Computed values

the product complex of the gas-phase ligand exchange Nb(CH3)3Cl2 + Zn(C2H5)2 → Nb(C2H5)(CH3)3Cl + Zn(C2H5)Cl, singlet; ωB97X-D3(BJ); length of the Nb–Cl bond that is cleaved in the reaction: 2.61 Å; Mayer bond index of the Nb-Cl bond that the reaction cleaves: 0.57; length of the Zn–C bond that is cleaved in the reaction: 2.97 Å; Mayer bond index of the Zn-C bond that the reaction cleaves: 0.05; d(Nb–C) for the bond formed by the reaction: 2.18 Å; Nb-C MBO (bond formed on reaction): 1.00